| crystal | space group | case | theory | result |
|---|---|---|---|---|
| Ga3In2P4As | No. 8 | (010) face, t_film = 6.0 Å | HISS+SOC | conduction band minimum below the vacuum level 4.55 eV |
| Al2Ni2CoTi | - | (010)-oriented slab, thickness ≈ 12 Å, indices referred to the ordered cell, Ge substituted for the outermost Al | PBEsol | density of states within about 0.2 eV of the Fermi energy 0.669 states/eV per atom |